First-principles data

## Na₂AcPuSe₄ (P2/m, monoclinic)
r²SCAN+rVV10 results
electron occupation of the 4p subshell per selenium atom: 4.7
occupied Se 4p band center relative to the valence band maximum: -2.25 eV

## MoRh₆Zn₅ (Cmmm, orthorhombic)
r2SCAN results
electron occupation of the 4d subshell per molybdenum atom: 5.0
occupied Mo 4d band center relative to the Fermi level: -3.80 eV
electron occupation of the 4d subshell per rhodium atom: 8.6
occupied Rh 4d band center relative to the Fermi level: -2.53 eV
electron occupation of the 3d subshell per zinc atom: 10
occupied Zn 3d band center relative to the Fermi level: -6.99 eV

## Ba₂PuNbO₆ (C2/m, monoclinic)
r²SCAN+U results
electron occupation of the 5p subshell per barium atom: 5.9
occupied Ba 5p band center relative to the valence band maximum: -13.07 eV
electron occupation of the 6d subshell per plutonium atom: 1.2
occupied Pu 6d band center relative to the valence band maximum: -4.52 eV
electron occupation of the 5f subshell per plutonium atom: 5.3
occupied Pu 5f band center relative to the valence band maximum: -0.48 eV

## SrBiO₃ (R-3, rhombohedral)
r2SCAN results
electron occupation of the 6s subshell per bismuth atom: 1.4
occupied Bi 6s band center relative to the valence band maximum: -8.87 eV
electron occupation of the 6p subshell per bismuth atom: 1.2
occupied Bi 6p band center relative to the valence band maximum: -4.54 eV
electron occupation of the 2p subshell per oxygen atom: 5.1
occupied O 2p band center relative to the valence band maximum: -2.73 eV

## TlVO₂(TeO₃) (Pna2₁, orthorhombic)
r2SCAN results
electron occupation of the 5s subshell per tellurium atom: 1.3
occupied Te 5s band center relative to the valence band maximum: -8.12 eV
electron occupation of the 5p subshell per tellurium atom: 1.8
occupied Te 5p band center relative to the valence band maximum: -4.21 eV
electron occupation of the 2p subshell per oxygen atom: 4.8
occupied O 2p band center relative to the valence band maximum: -2.65 eV

## Na₃In₃IrO₈ (R-3m, rhombohedral)
r2SCAN results
electron occupation of the 2p subshell per oxygen atom: 5.0
occupied O 2p band center relative to the valence band maximum: -3.49 eV

## PdAuO₂ (C2/m, monoclinic)
r2SCAN results
electron occupation of the 4d subshell per palladium atom: 8.3
occupied Pd 4d band center relative to the Fermi level: -3.48 eV
electron occupation of the 5d subshell per gold atom: 9.4
occupied Au 5d band center relative to the Fermi level: -3.45 eV
electron occupation of the 2p subshell per oxygen atom: 4.9
occupied O 2p band center relative to the Fermi level: -5.11 eV

## Sn₃Sb (C222, orthorhombic)
r²SCAN+rVV10 results
electron occupation of the 5s subshell per tin atom: 1.6
occupied Sn 5s band center relative to the Fermi level: -6.95 eV
electron occupation of the 5p subshell per tin atom: 2.4
occupied Sn 5p band center relative to the Fermi level: -3.32 eV
electron occupation of the 5s subshell per antimony atom: 1.7
occupied Sb 5s band center relative to the Fermi level: -9.21 eV

## RbReH2Cl8 (P-1)
r²SCAN+rVV10 results
electron occupation of the 3p subshell per chlorine atom: 5.3
occupied Cl 3p band center relative to the valence band maximum: -2.81 eV

## Sc3Zn3N (Fd-3m)
r2SCAN results
electron occupation of the 3d subshell per scandium atom: 1.9
occupied Sc 3d band center relative to the Fermi level: -1.96 eV
electron occupation of the 3d subshell per zinc atom: 9.9
occupied Zn 3d band center relative to the Fermi level: -7.28 eV
electron occupation of the 2p subshell per nitrogen atom: 4.3
occupied N 2p band center relative to the Fermi level: -4.00 eV

## CuPO₃ (R-3, rhombohedral)
r2SCAN results
electron occupation of the 3d subshell per copper atom: 9.7
occupied Cu 3d band center relative to the valence band maximum: -1.05 eV
electron occupation of the 3p subshell per phosphorus atom: 0.9
occupied P 3p band center relative to the valence band maximum: -7.81 eV
electron occupation of the 2p subshell per oxygen atom: 4.8
occupied O 2p band center relative to the valence band maximum: -5.80 eV

## Y2Fe3Ir2B4 (Fmmm)
r2SCAN results
electron occupation of the 4d subshell per yttrium atom: 2.0
occupied Y 4d band center relative to the Fermi level: -3.11 eV
electron occupation of the 3d subshell per iron atom: 6.9
occupied Fe 3d band center relative to the Fermi level: -2.15 eV
electron occupation of the 5d subshell per iridium atom: 7.8
occupied Ir 5d band center relative to the Fermi level: -3.67 eV

## NbW₂MoB₄ (Amm2, orthorhombic)
r2SCAN results
electron occupation of the 2p subshell per boron atom: 2.5
occupied B 2p band center relative to the Fermi level: -5.58 eV

## BaPtPuO₆ (P-31c, trigonal)
r2SCAN results
electron occupation of the 5p subshell per barium atom: 5.9
occupied Ba 5p band center relative to the valence band maximum: -11.20 eV
electron occupation of the 5d subshell per platinum atom: 7.5
occupied Pt 5d band center relative to the valence band maximum: -4.17 eV
electron occupation of the 6d subshell per plutonium atom: 1.5
occupied Pu 6d band center relative to the valence band maximum: -4.43 eV

## PbNi₂GeO₆ (R3, rhombohedral)
r²SCAN+U results
electron occupation of the 4s subshell per germanium atom: 0.6
occupied Ge 4s band center relative to the valence band maximum: -7.78 eV
electron occupation of the 4p subshell per germanium atom: 0.9
occupied Ge 4p band center relative to the valence band maximum: -4.81 eV
electron occupation of the 2p subshell per oxygen atom: 5.0
occupied O 2p band center relative to the valence band maximum: -3.06 eV

## Pd₄Cu₃Ga (I4/mmm, tetragonal)
r2SCAN results
electron occupation of the 4d subshell per palladium atom: 9.4
occupied Pd 4d band center relative to the Fermi level: -3.23 eV
electron occupation of the 3d subshell per copper atom: 9.8
occupied Cu 3d band center relative to the Fermi level: -2.35 eV
electron occupation of the 4s subshell per gallium atom: 1.2
occupied Ga 4s band center relative to the Fermi level: -7.30 eV

## Ca₂AgZnF₈ (P-1, triclinic)
r2SCAN results
electron occupation of the 4d subshell per silver atom: 9.3
occupied Ag 4d band center relative to the valence band maximum: -2.24 eV
electron occupation of the 3d subshell per zinc atom: 9.9
occupied Zn 3d band center relative to the valence band maximum: -3.79 eV
electron occupation of the 2p subshell per fluorine atom: 5.8
occupied F 2p band center relative to the valence band maximum: -2.87 eV

## YbNi₂Ge₂ (I4/mmm, tetragonal)
r2SCAN results
electron occupation of the 5d subshell per ytterbium atom: 2.0
occupied Yb 5d band center relative to the Fermi level: -4.26 eV
electron occupation of the 4f subshell per ytterbium atom: 13.7
occupied Yb 4f band center relative to the Fermi level: -0.34 eV
electron occupation of the 3d subshell per nickel atom: 8.9
occupied Ni 3d band center relative to the Fermi level: -2.14 eV

## Sr₂NiSbN (P4/mmm, tetragonal)
r2SCAN results
electron occupation of the 2p subshell per nitrogen atom: 4.5
occupied N 2p band center relative to the Fermi level: -3.85 eV

## Ca2AuGa4Al3 (P-4m2)
r2SCAN results
electron occupation of the 5d subshell per gold atom: 9.6
occupied Au 5d band center relative to the Fermi level: -5.14 eV
electron occupation of the 4s subshell per gallium atom: 1.1
occupied Ga 4s band center relative to the Fermi level: -6.80 eV
electron occupation of the 4p subshell per gallium atom: 2.5
occupied Ga 4p band center relative to the Fermi level: -3.20 eV

## CaAg₂In₃ (Immm, orthorhombic)
r2SCAN results
electron occupation of the 4d subshell per silver atom: 9.8
occupied Ag 4d band center relative to the Fermi level: -5.21 eV
electron occupation of the 5s subshell per indium atom: 1.3
occupied In 5s band center relative to the Fermi level: -5.36 eV
electron occupation of the 5p subshell per indium atom: 2.3
occupied In 5p band center relative to the Fermi level: -2.76 eV

## La₂Au₃Zn (Fmmm, orthorhombic)
r2SCAN results
electron occupation of the 5d subshell per lanthanum atom: 2.3
occupied La 5d band center relative to the Fermi level: -2.56 eV
electron occupation of the 4f subshell per lanthanum atom: 0.2
occupied La 4f band center relative to the Fermi level: -2.06 eV
electron occupation of the 5d subshell per gold atom: 9.6
occupied Au 5d band center relative to the Fermi level: -4.83 eV

## CrRuAs (Pnma, orthorhombic)
r2SCAN results
electron occupation of the 4p subshell per arsenic atom: 3.6
occupied As 4p band center relative to the Fermi level: -5.11 eV

## Cs₂Na₂TiTe₄ (C222, orthorhombic)
r²SCAN+rVV10 results
electron occupation of the 5p subshell per tellurium atom: 4.9
occupied Te 5p band center relative to the valence band maximum: -1.48 eV